DFT results

We ran r²SCAN+rVV10 on SbTeSe₃ (space group P2₁/m) and found that its shear modulus is 10 GPa and its Young's modulus of elasticity is 27 GPa.
We ran r2SCAN on La₄Bi₃Te (space group I4/mmm) and found that its phonon-limited resistivity at 300 K along the most conductive direction (r2SCAN) is 29.56 μΩ cm.